Q: What does DFT-PBEsol give for a neutral Mg vacancy in CaMg4Sn3 [P4/mmm] (32-atom cell)?
A: The average DOS within approximately ±0.4 eV of the Fermi level is 0.259 states/eV per atom.

Q: What does hybrid DFT (HSE06) give for Ru2O5 [C2/m, no. 12]?
A: The average DOS within approximately ±0.2 eV of the Fermi level is 0.139 states/eV per atom.

Q: What does DFT (r2SCAN) give for Ga5Ir6Fe [C2/m, no. 12]?
A: The unit-cell parameter a is 7.388 angstrom, the lattice parameter b is 12.83 angstrom and the lattice constant c is 4.273 angstrom.

Q: What does DFT-PBEsol give for IrCo4Ni3 [P3m1]?
A: The average DOS within approximately ±0.2 eV of the Fermi level is 1.218 states/eV per atom, the spin polarization around the Fermi energy is -48.43 %, the Hill-averaged shear modulus GH is 117.0 GPa, the isotropic Young's modulus in the Voigt–Reuss–Hill (VRH) scheme is 303.1 GPa, the c11 is 429.6 GPa and the c12 is 190.8 GPa.

Q: What does DFT-PBEsol give for a neutral missing sodium atom in HgNaF3 [R3c, no. 161] (40-atom supercell, elemental reference states)?
A: The formation energy is 5.30 eV.

Task: estimate the DFT-PBEsol result for the (110) surface plane of hafnon (HfSiO4) (slab thickness = 7.0 Å).
Answer: electron affinity (EA) 3.56 eV

Task: estimate the DFT (r2SCAN) result for a neutral Ga vacancy (site 7 of 7) in InGa7PSb7 [Cm] (32-atom cell).
Answer: theoretical maximum bandgap in the neighbourhood of the Fermi energy 0.262 eV and theoretical gap between the highest occupied and lowest unoccupied levels 0.000 eV

Q: What does DFT (r2SCAN) give for a neutral Hf vacancy (13-fold site) in Hf6RuAl2 [P-62m] (27-atom cell, from the pure elements)?
A: The formation energy is 3.24 eV.